Calculated properties

r2SCAN+rVV10 gives SnCsSbTe$_{3}$ (P2$_{1}$/m) a volume of 39.8 Å³/atom.
HSE06 predicts that Ta$_{4}$HfBa$_{3}$O$_{15}$ (P4/mbm) has a calculated band gap of 3.82 eV.
r2SCAN+U+rVV10 predicts that V$_{8}$TiCu$_{7}$O$_{32}$ (P1) has a bulk modulus of 99 GPa.
the study of adsorption in HSE06 (starting from r2SCAN's structures) gives a (100)-oriented surface of Pd$_{6}$Se (Pnma) an adsorption energy of C by HSE06 of 1.014 eV.
r2SCAN predicts that P in an interstitial position (P$_\text{i}$) in Al$_{2}$Ag$_{3}$Rb (Cmcm) has a change of the cell's net moment with one P atom added of 0.00 μB.
r2SCAN gives Sn$_{3}$ZnEu$_{2}$ (P6$_{3}$/mmc) a volume of 28.6 Å³/atom.
r2SCAN gives YLa$_{3}$O$_{6}$ (Ia$\bar{3}$) an electronic permittivity by r2SCAN of 3.96.
r2SCAN predicts that HgRu$_{2}$Y$_{3}$ (P4/mmm) has a shear modulus of 38 GPa and a Young's modulus of 100 GPa.
r2SCAN, harmonic gives AlYC (Cmcm) a lowest optical phonon at Γ (negative if imaginary) by r2SCAN of 100 cm⁻¹, a highest phonon at Γ without the LO shift by r2SCAN of 779 cm⁻¹, a lowest phonon among the waves that double the cell (negative if imaginary) by r2SCAN of -65 cm⁻¹, a most imaginary phonon (negative, or 0 if there is none) by r2SCAN of -65 cm⁻¹ and a top of the phonon spectrum by r2SCAN of 779 cm⁻¹.
G0W0@r2SCAN (with r2SCAN's spin-orbit coupling added) gives GeSi$_{2}$Se$_{6}$ (Ibam) a calculated least direct gap by G0W0 with spin-orbit coupling of 3.18 eV and a calculated excess of the least direct gap over the band gap by G0W0 with spin-orbit coupling of 0.17 eV.
the study of a defect (r2SCAN, against HSE06's band edges, with one trapped carrier's self-interaction removed) predicts that Rh on Si's site in 3C-SiC (F-43m) has a defect's formation energy in mid-gap, under the growth that favours it of 4.22 eV.
r2SCANh predicts that Zn3Ni36RhO40 (P-1) has a formation energy of -1.45 eV/atom.
r2SCAN+rVV10 gives GaSbO$_{4}$ (gallium antimonate) (Cmmm) a volume of 10.7 Å³/atom.
r2SCAN gives LiNa$_{2}$Cl$_{3}$ (P$\bar{3}$m1) a formation energy of -2.08 eV/atom.
r2SCANh predicts that Cu4ZrTe4 (I-42m) has a calculated band gap of 1.98 eV.
HSEsol gives Pb7CuSn24Te32 (Cm) a density of 6.90 g/cm³ and an energy above competing phases of 14 meV/atom.